Calculated properties

Formula; Case; Method; Remark; Result
amorphous Al2O3 with a surface OH density of 7.2 nm⁻²; "surface O atom (bonded to 2 H and Al; donating an H bond to O; level with the adsorbate-free surface's top heavy atom) beside reacted CF3COOH (split into C2F3O2 (on Al) and H (on O)), adsorbed at an areal density of 0.90/nm²"; r2SCAN+rVV10; "one small patch, and a learned potential made the glass; the surface is metastable, as it has a lower form; other products may be lower"; "distance from O to its nearest bonded H neighbour 0.97 angstrom; largest bond length d(O–H) 1.01 angstrom; d(O–Al) 1.91 angstrom; donated H-bond length (H···O) 1.62 angstrom"
OH-terminated m-ZrO2(-111) (4.5 bridging OH nm⁻²); "surface O atom (bonded to 2 H and Zr; donating an H bond to S; 1.0 Å above the adsorbate-free surface's top heavy atom) beside reacted EtSH (split into C2H5S (on Zr) and H (on O)), adsorbed at an areal density of 0.75/nm²"; r2SCAN+rVV10; other products may be lower; "distance from O to its nearest bonded H neighbour 0.97 angstrom; largest bond length d(O–H) 1.00 angstrom; d(O–Zr) 2.31 angstrom; donated H-bond length (H···S) 2.14 angstrom"
amorphous HfO2 with a surface OH density of 6.7 nm⁻²; "surface O atom (bonded to 2 H and Hf; donating an H bond to Cl, donating an H bond to O; 1.1 Å below the adsorbate-free surface's top heavy atom) beside intact adsorbed MoOCl4, adsorbed at an areal density of 0.84/nm²"; r2SCAN+rVV10; "one small patch, and a learned potential made the glass; at best metastable, as a reacted form is lower; a bond of the surface opens"; "distance from O to its nearest bonded H neighbour 0.99 angstrom; largest bond length d(O–H) 1.01 angstrom; d(O–Hf) 2.13 angstrom; donated H-bond length (H···O) 1.61 angstrom; donated H-bond length (H···Cl) 1.96 angstrom"